Formula, Symmetry, Case, Theory, Remark, Result
SiO₂ on polar-face GaN, -, Ga atom (bonded to 3 N at 1.93 to 1.94 Å; 2.0 Å from the defect's centre; 5.9 Å into the GaN from the interface at the Ga face (0001) of GaN) at an N vacancy (charge +1; 5.9 Å into the GaN from the interface at the N face (000-1) of GaN) in a stack, r2SCAN ΔSCF on HSE06 geometries, atoms' shifts narrowly missed their lab check; one small model of the interface, core-level Ga 2p binding-energy shift (relative to the mean line inside the GaN without the defect) 0.59 eV
"amorphous mixed oxide of indium, gallium and zinc in the atomic proportions 5:1:3", -, "Ga atom (neighbours O at 1.94, 1.97, 2.00, 2.02, 2.06 and 2.20 Å; nearest metal Zn at 2.87 Å), pristine, quenched model 4", HSE06 ΔSCF on r2SCAN geometries, not checked against measurements; a learned potential made the glass, core-level Ga 2p binding-energy shift (relative to its element's mean in the defect-free film) -0.20 eV
coherently strained Al₀.₂₅Ga₀.₇₅N on GaN(0001), -, Ga atom (bonded to 4 N at 1.89 to 2.34 Å and 1 H at 1.94 Å; bonded to the added H; 3.4 Å into the Al0.25Ga0.75N from the interface at the Ga face (0001) of GaN) at interstitial H (charge +1; 5.4 Å into the Al0.25Ga0.75N from the interface at the Ga face (0001) of GaN) in a stack, PBEsol ΔSCF on HSE06 geometries, atoms' shifts narrowly missed their lab check; one small model of the interface; the alloy is an ordered stand-in, core-level Ga 2p binding-energy shift (relative to the same atom without the defect) 1.02 eV; initial-state part of the Ga 2p shift (relative to the same atom without the defect) 1.17 eV; final-state (screening) part of the Ga 2p shift (relative to the same atom without the defect) -0.15 eV
amorphous InGaO_x (In/Ga = 3/1), -, "Ga atom (neighbours O at 1.81, 1.83 and 1.92 Å; H at 1.60 Å; nearest metal Ga at 3.06 Å; 1.6 Å from the defect) at an O vacancy holding two H (charge +2; as one H on metal and a hydroxyl; the missing O was bonded to 2 In and 2 Ga; nearest metals Ga at 2.0 Å, In at 2.2 Å, Ga at 2.2 Å, In at 2.7 Å and Ga at 3.4 Å)", HSE06 ΔSCF on r2SCAN geometries, "not checked against measurements; a learned potential made the glass; without the cell's charged background, about 0.2 eV higher per unit of positive charge", core-level Ga 2p binding-energy shift (relative to its element's mean in the defect-free film) 0.54 eV
"amorphous mixed oxide of indium, gallium and zinc in the atomic proportions 4:1:1", -, "Ga atom (neighbours O at 1.81, 1.81, 1.87 and 1.88 Å; nearest metal Ga at 3.11 Å), pristine, quenched model 2", r2SCAN ΔSCF, not checked against measurements; a learned potential made the glass, core-level Ga 2p binding-energy shift (relative to its element's mean in the defect-free film) -0.13 eV
"amorphous mixed oxide of indium, gallium and zinc in the atomic proportions 1:3:2", -, "Ga atom (neighbours O at 1.84, 1.84 and 1.84 Å; H at 1.64 Å; nearest metal Zn at 2.97 Å; 1.64 Å from the defect) at an O vacancy holding two H (charge 0; as two H on metals; the missing O was bonded to 2 In, 1 Ga and 1 Zn; nearest metals In at 1.6 Å, Ga at 1.8 Å, Zn at 2.7 Å, In at 3.3 Å and Ga at 3.8 Å)", HSE06 ΔSCF on r2SCAN geometries, not checked against measurements; a learned potential made the glass; the structure isn't a minimum in HSE06; includes a lasting rearrangement of the glass, core-level Ga 2p binding-energy shift (relative to its element's mean in the defect-free film) -0.14 eV
"amorphous mixed oxide of indium, gallium and zinc in the atomic proportions 4:2:3", -, "Ga atom (neighbours O at 1.82, 1.91 and 1.95 Å; H at 1.57 Å; nearest metal Zn at 2.97 Å; 1.57 Å from the defect) at an O vacancy holding one H (charge -1; as H on metal; the missing O was bonded to 1 In, 1 Ga and 1 Zn; nearest metals Zn at 1.8 Å, In at 1.8 Å, In at 2.8 Å, In at 2.9 Å and Ga at 3.1 Å)", HSE06 ΔSCF on r2SCAN geometries, "not checked against measurements; a learned potential made the glass; metals trap two of the electrons, and in HSE06 such forms are almost never as stable as charge +1; without the cell's charged background, about 0.2 eV higher per unit of positive charge", core-level Ga 2p binding-energy shift (relative to its element's mean in the defect-free film) 0.06 eV
amorphous form of Ga₂O₃, -, "Ga atom (neighbours O at 1.85, 1.91, 1.93 and 2.06 Å; H at 1.63 Å; nearest metal Ga at 2.92 Å; 1.63 Å from the defect) at an O vacancy holding two H (charge +2; as one H on metal and a hydroxyl; the missing O was bonded to 3 Ga; nearest metals Ga at 1.8 Å, Ga at 1.9 Å, Ga at 2.2 Å, Ga at 2.8 Å and Ga at 2.9 Å)", r2SCAN ΔSCF, "not checked against measurements; a learned potential made the glass; without the cell's charged background, about 0.2 eV higher per unit of positive charge", core-level Ga 2p binding-energy shift (relative to its element's mean in the defect-free film) 0.26 eV
wurtzite GaN, No. 186, "N–B complex (Nᵢ–B_Ga), charge -1, atom: Ga with 5 N at 1.99 to 2.20 Å, 2.0 Å from the defect", r2SCAN ΔSCF, "such values missed their lab check, which had only other elements", core-level Ga 2p binding-energy shift (relative to the perfect crystal) -0.77 eV; initial-state part of the Ga 2p shift (relative to the perfect crystal) -0.77 eV; final-state (screening) part of the Ga 2p shift (relative to the perfect crystal) 0.00 eV
amorphous InGaZnO4 (cooled at 270 K/ps), -, "Ga atom (neighbours O at 1.87, 1.87 and 1.87 Å; H at 1.53 Å; nearest metal Zn at 3.02 Å; 1.53 Å from the defect) at an O vacancy holding one H (charge +1; as H on metal; the missing O was bonded to 1 In and 3 Zn; nearest metals Zn at 1.9 Å, Zn at 2.3 Å, In at 2.6 Å, Zn at 2.9 Å and Ga at 3.2 Å)", HSE06 ΔSCF on r2SCAN geometries, "not checked against measurements; a learned potential made the glass; includes a lasting rearrangement of the glass; without the cell's charged background, about 0.2 eV higher per unit of positive charge", core-level Ga 2p binding-energy shift (relative to its element's mean in the defect-free film) -0.81 eV
amorphous In-Ga-Zn oxide (In:Ga:Zn = 2:3:1), -, "Ga atom (with a share of the trapped electrons; neighbours O at 1.83, 1.88 and 1.94 Å; nearest metal Ga at 2.48 Å; 1.69 Å from the defect) at an O vacancy (charge 0; the missing O was bonded to 1 In and 2 Ga; nearest metals Ga at 1.4 Å, Ga at 1.7 Å, In at 2.3 Å, Ga at 3.5 Å and Zn at 3.6 Å)", HSE06 ΔSCF on r2SCAN geometries, not checked against measurements; a learned potential made the glass, core-level Ga 2p binding-energy shift (relative to its element's mean in the defect-free film) -0.33 eV
"amorphous mixed oxide of indium, gallium and zinc in the atomic proportions 2:1:1", -, "Ga atom (with a share of the trapped electrons; neighbours O at 1.86, 1.91 and 1.97 Å; nearest metal Ga at 2.63 Å; 1.52 Å from the defect) at an O vacancy (charge 0; the missing O was bonded to 2 Ga and 1 Zn; nearest metals Ga at 1.4 Å, Ga at 1.5 Å, Zn at 2.1 Å, Ga at 2.8 Å and Ga at 3.7 Å)", LAK ΔSCF on r2SCAN geometries, not checked against measurements; a learned potential made the glass, core-level Ga 2p binding-energy shift (relative to its element's mean in the defect-free film) -0.34 eV